First-principles data

association complex formed by AlF3 and SiH2Cl2 in the gas phase before they exchange ligands to yield AlHF2 and SiHCl2F, spin singlet / r²SCAN-D4//ωB97X-D3(BJ) (remark: not checked against measurements) / ΔH(298 K) relative to separated reactants: -61.3 kJ mol⁻¹
the reactant complex of the gas-phase oxidative addition MoI4 + NH3 → MoH(NH2)I4, triplet / r²SCAN-D4//ωB97X-D3(BJ) (remark: not checked against measurements) / ΔH(298 K) relative to separated reactants: -83.8 kJ mol⁻¹
product complex of the gas-phase reaction CH3CH2SH + Si(OH)3(Si(OH)3) → SiH(OH)3 + Si(OH)3(SCH2CH3), singlet; second reactant: a molecular model of an oxygen vacancy, which is an Si-Si bond; surface modeled: silica / PW6B95-D3(BJ)//ωB97X-D3(BJ) (remark: not checked against measurements) / ΔH(298 K) relative to separated reactants: -121.7 kJ mol⁻¹
an intermediate of the gas-phase ligand exchange NbBr5 + AlH3 → NbHBr4 + AlH2Br, singlet, with both the old and the new bonds / PW6B95-D3(BJ)//ωB97X-D3(BJ) (remark: not checked against measurements) / ΔH(298 K) relative to separated reactants: -138.8 kJ mol⁻¹